Calculated properties

In2Se3 in R3m by r²SCAN+rVV10 => binding energy of the indirect exciton with the ions' screening 0.0097 eV, binding energy of the lowest exciton with the ions' screening 0.0097 eV, radius of the lowest exciton with the ions' screening 57.9 Å, share by which the ions weaken the lowest exciton's binding 54 %, phonon energy under which nine tenths of the ions' screening lies 32 meV